Simulation summary

Task: estimate the r2SCAN result for Zn2SrRb2SeS3 in Cm.
Answer: energy of mixing from Rb2SrZn2S4 and Rb2SrZn2Se4 in the C2/m structure -2.717 meV/atom